First-principles data

compound	symmetry	measured	method	result
wurtzite BP	P63mc	BP (F-43m): cohesive energy = 984 kJ/mol (heats of formation); BP (zincblende, F-43m): density = 2.9693 g/cm³	r²SCAN	density 2.97 g/cm³; energy above competing phases 14 meV/atom; cohesive energy 5.26 eV/atom
Ac10 H1 N9	P4/m	-	r2SCAN+rVV10	density 9.58 g/cm³; energy above competing phases 6 meV/atom; cohesive energy 5.47 eV/atom; states at Fermi level 0.22 per eV per atom
Co1 Ta2 Te6	C2/m	-	r2SCAN+rVV10	density 8.05 g/cm³; cohesive energy 4.33 eV/atom; states at Fermi level 0.211 per eV per atom
K3 Sb4 Y3	I4̄3d	-	r²SCAN	density 3.90 g/cm³; energy above competing phases 446 meV/atom; cohesive energy 3.13 eV/atom